Calculated properties

H migration at Rh(111) (toward the bulk), 1.8 H atoms/nm², from its most stable site up to 2.15 Å deep to that 2.15 to 4.3 Å deep; rev-vdW-DF2; zero-point-exclusive overall barrier height 0.59 eV; ΔZPE‡ 0.05 eV; attempt frequency ν_0 (T = 300 °C) 8e+12 s⁻¹
β-ZrF4(100) bearing one additional ZrF4 unit, reaction Zr* + 4 F* + 2 CH4(g) → ZrF2(CH3)2(g) + 2 HF(g) at the added Zr atom (originally bonded to 6 F), 1.54 nm² cell; RPBE//r²SCAN+rVV10 (remark: r2SCAN+rVV10 missed its lab check on which materials etch); net reaction energy per atom removed 4.54 eV
gas-phase ion-pair formation e⁻ + La(tBu)Cl2 → LaCl2⁻ + tBu⁺ + e⁻; ωB97M-V//ωB97X-D3(BJ) (remark: not checked against measurements); thermodynamic energy threshold E_thr at 0 K 7.92 eV
C2/m β-Ga2O3 as a free-standing (010) film of 10 cation layers, indexed on a 12.2 × 3.0 × 5.8 Å cell, with 4 H2O taken up on each face per 69 Å² cell; r²SCAN+rVV10 (remark: this method missed its lab check); surface formation energy (mean of both faces, relative to the crystal and free H2O at 0 K) 0.13 J m-2; [E(slab + n H2O) − E(bare slab) − n E(H2O)]/n -1.782 eV